Calculated properties

Li2GaInO4 (C2/m) by r²SCAN → me* 0.38 mₑ
wurtzite MgSe (P6₃mc), +5.4% shear, axes [0001] and [112̄0] by GLLB-SC → me* 0.24 mₑ
monoclinic MoRuSe₂Te₂ (P2/m) by LAK → electronic DOS in a window of about ±0.2 eV centered on the Fermi energy 0.391 states/eV per atom
CdZnO2 (R3m), +1% biaxial strain in the (0001) plane by PET-OMat-S (machine-learned potential) (remark: without LO-TO splitting) → highest-frequency Γ mode without LO–TO splitting 507 1/cm